With r²SCANh, we obtain for Mo2CaO4 in I41/amd (+2.4% [100] uniaxial strain) a net magnetic moment μ of 0.00 Bohr magnetons per atom.
Calculations on Y2ZnCo3 in R-3m with PBEsol yield a net magnetic moment μ of 0.25 Bohr magnetons per atom.
With optB88-vdW, we obtain for Cr10WRe in C2/m (remark: doubtful: the run may have ended in a false, metastable or unconverged electronic or spin state) a net magnetic moment μ of 0.00 Bohr magnetons per atom.
Calculations on FeMn2Si in F-43m with PBEsol+SOC (remark: not the ground state; doubtful) yield a net magnetic moment μ of 0.50 Bohr magnetons per atom.